{"compound": "AlInTe3", "space_group": "P2_1/c, no. 14", "system": "(100)-oriented surface, 12.4 Å film", "method": "HSE06", "theoretical energy gap [eV]": 1.7}